Calculated properties

amorphous Si52La35Ti13 oxide by r2SCAN with HSE06's shift (remark: a learned potential made the glass) -> computed optical band gap (Tauc) 4.96 eV, refractive index (633 nm) 1.816
Ge8Sb40Se52 glass (at.%) by r2SCAN with HSE06's shift (remark: a learned potential made the glass; this method failed a lab check: Tauc gap, between like materials) -> computed optical band gap (Tauc) 0.936 eV